HSE06 with spin–orbit coupling gives holes in tetragonal SrHfO3 (I4/mcm) a maximum power factor per unit relaxation time (PF/τ) at 300 K of 34 ×10¹⁰ W/(m K² s), a maximum power factor per unit relaxation time (PF/τ) at 600 K of 60 ×10¹⁰ W/(m K² s) and a maximum power factor per unit relaxation time (PF/τ) at 900 K of 74 ×10¹⁰ W/(m K² s).
r2SCAN with spin–orbit coupling gives SnAgTm (No. 186) (remark: The undoped crystal's own electrons and holes change the coefficient by 10 μV/K or more up to 10²⁰ per cm³ at 300 K, up to 10²¹ at 600 K and up to 10²¹ at 900 K, and the second set's often at heavier doping and lower temperature too. Those values, of which some even have their sign reversed, hang on the overlap, and on giving electrons and holes the same relaxation time. r2SCAN can close a real gap. In the DFT code and without spin-orbit coupling, HSE06 gives these bands no gap) a carrier concentration n = p in the undoped material at 300 K of 4.7e+20 cm^-3, a carrier concentration n = p in the undoped material at 600 K of 5e+20 cm^-3 and a carrier concentration n = p in the undoped material at 900 K of 5.5e+20 cm^-3.
r2SCAN+U and HSE06 predicts that AgV2P3O11 (No. 15) has a static dielectric constant ε0 of 11.
PBEsol predicts that Fe2C (Pnnm) has a current-weighted average electron MFP ⟨ℓ⟩ at 300 K of 6.1 nm and a current spin polarization (majority spin positive) of 48 %.
r2SCAN predicts that skutterudite CoAs3 (Im-3) (at 600 K) has a cutoff frequency for 50% of the phonon heat transport in 100 nm grains of 83 cm^-1 and a cutoff frequency for 90% of the phonon heat transport in 100 nm grains of 205 cm^-1.
PBEsol with spin–orbit coupling predicts that PdHf2Sb3 (No. 115) has an electron-phonon interaction constant λel-ph of 0.53, a relative contribution of the three lowest phonon branches to λ of 28 %, a superconducting Tc of 1.1 K, an anisotropic superconducting transition temperature of 1.2 K, a McMillan superconducting critical temperature of 1.3 K and an Allen-Dynes superconducting critical temperature of 1.3 K.
r2SCAN gives GaPdY (No. 62) an Y root mean square displacement (1D RMSD) at 0 K of 0.042 Å, a Pd root mean square displacement (1D RMSD) at 0 K of 0.041 Å and a Ga root mean square displacement (1D RMSD) at 0 K of 0.044 Å.
r2SCAN+rVV10 gives UB4H16 (No. 63) an energy above hull (E_hull) of 7 meV per atom, a cohesive energy per atom of 3.45 eV per atom, a density of 2.77 g/cm³ and an energy of formation including the spin-orbit interaction of -0.184 eV per atom. As measured, UB4H16 (P43212) has a density of 2.69 g/cm³.
r2SCAN+U and HSE06 gives Ba2Mn(BO3)2 (C2/m) a maximum polar LO phonon wavenumber of 1333 cm^-1.
r2SCAN gives BiO2 (C2/c) a phonon contribution to the Helmholtz free energy (T = 50 K) of 55 meV per atom, a phonon contribution to the Helmholtz free energy (T = 100 K) of 53 meV per atom, a phonon contribution to the Helmholtz free energy (T = 200 K) of 39 meV per atom, a phonon contribution to the Helmholtz free energy (T = 298 K) of 18 meV per atom, a phonon contribution to the Helmholtz free energy (T = 600 K) of -86 meV per atom and a phonon contribution to the Helmholtz free energy (T = 1000 K) of -280 meV per atom.
r2SCAN with spin–orbit coupling predicts that electrons in As2Se2S (R-3m) (remark: The undoped crystal's own electrons and holes change the coefficient by 10 μV/K or more up to 10¹⁸ per cm³ at 600 K and up to 10¹⁹ at 900 K, and the second set's often at heavier doping and lower temperature too. Those values hang on the gap, and on giving electrons and holes the same relaxation time. r2SCAN usually makes a gap too narrow. HSE06 gives these bands a gap of 0.80 eV) has a Seebeck coefficient S at T = 600 K and doping concentration 1e+18 cm⁻³ of -478 μV K⁻¹, a Seebeck coefficient S at T = 600 K and doping concentration 1e+19 cm⁻³ of -313 μV K⁻¹, a Seebeck coefficient S at T = 600 K and doping concentration 1e+20 cm⁻³ of -168 μV K⁻¹ and a Seebeck coefficient S at T = 600 K and doping concentration 1e+21 cm⁻³ of -76 μV K⁻¹.
r2SCAN+rVV10 gives Au2Se (No. 129) (T/K = 300) a lattice thermal conductivity (kL) of 1.4 W m⁻¹ K⁻¹, a lattice thermal conductivity κ_pure of isotopically pure material of 1.5 W m⁻¹ K⁻¹, a lattice thermal conductivity of a polycrystal with 100 nm grains of 1.2 W m⁻¹ K⁻¹, a lattice contribution to the thermal diffusivity of 0.86 mm²/s, a volumetric heat capacity at constant volume of 1.68 MJ/(m³ K) and a mode-heat-capacity-weighted average anharmonic linewidth as a percentage of frequency of 5.6.
PBEsol predicts that GdNiIn (P-62m) has a resistivity ρa at T = 300 K of 68 uOhm cm and a resistivity ρc at T = 300 K of 32 uOhm cm.
r2SCAN+rVV10 gives AuS (gold monosulfide) (No. 12) (T/K = 300) a phonon frequency at which cumulative κ_lat reaches 50% of the total of 51 cm^-1 and a phonon frequency at which cumulative κ_lat reaches 90% of the total of 119 cm^-1.
r2SCAN gives Mg2SeS (No. 115) (remark: without LO-TO splitting) an ω_max(Γ) of 332 cm^-1.
HSE06 with spin–orbit coupling gives OsSc3C4 (No. 12) an undoped Seebeck coefficient at 300 K in the density-of-states scattering model of -15 μV K⁻¹, an undoped Seebeck coefficient at 600 K in the density-of-states scattering model of -9 μV K⁻¹ and an undoped Seebeck coefficient at 900 K in the density-of-states scattering model of 4 μV K⁻¹.